First-principles data

pristine Mo(110) against a methylated amorphous SiO2 model of SiOCH bearing 2.8 Si-CH3 and 1.4 OH groups per nm², initial uptake of bis(ethylcyclopentadienyl)ruthenium after the inhibitor butanal (100 Pa; a layer with a one-molecule gap in each cell wherever it stays), at 10 Pa precursor; transition-state theory on optB88-vdW//r2SCAN+rVV10 (no better than guessing on published processes) (remark: r2SCAN+rVV10 missed its lab check on sticking probabilities; first steps on ideal surfaces, not a film's selectivity; one patch of a glass that a learned potential made; the slab may have a lower form; this approach missed its lab check on selectivity; uptake on Mo(110) may be too high; uptake on SiOCH may be too high); log10 of the uptake selectivity for Mo(110) over SiOCH (ratio of rates) at 250 °C 0.3; log10 of the uptake selectivity for Mo(110) over SiOCH (ratio of rates) at 350 °C -0.5